| Crystal | Space group | Theory | Theoretical energy band gap [eV] |
|---|---|---|---|
| GaAl2BAs4 | Pm | HSE03 | 0.94 |